DFT results

| Crystal | Space group | System | Functional | Remark | Result |
|---|---|---|---|---|---|
| AsCd4P2Rb | No. 166 | +0.5% (0001) biaxial strain | r²SCAN | - | lowest optical phonon frequency at Γ (imaginary shown as negative) 36.58 cm-1 |
| Ga2NP | No. 123 | - | LDA | - | volume 13.1 Å³/atom |
| Hf2SnS3Se3 | P3m1 | - | r2SCAN+rVV10 | without LO-TO splitting | highest phonon wavenumber at q = 0 (without LO–TO splitting) 349 cm-1 |
| AlBGa2Sb4 | No. 121 | - | PET-OMAD-S (machine-learned potential) | - | G_H 30.64 GPa; Young's modulus E in the Hill approximation 78.09 GPa; elastic stiffness coefficient c11 87.76 GPa; elastic stiffness coefficient c12 41.20 GPa; elastic stiffness coefficient c13 44.78 GPa; elastic stiffness coefficient c33 82.07 GPa |